Simulation summary

formula & symmetry & theory & remark & result \\
\hline
AgYScAl & F-43m & HISS & - & density of states within about 0.2 eV of the Fermi level 0.436 states/eV per atom; mean Fermi velocity 4.658 10⁵ m/s; shear modulus (Hill average) 41.25 GPa; Young's modulus (Hill average) 104.8 GPa; elastic constant C11 110.3 GPa; elastic constant C12 58.88 GPa \\
rhombohedral Sn$_{5}$SSe$_{2}$Te$_{2}$ & #160 & r2SCAN+SOC & doubtful: it includes the strain energy of another functional's geometry & energy of formation -0.33 eV/atom \\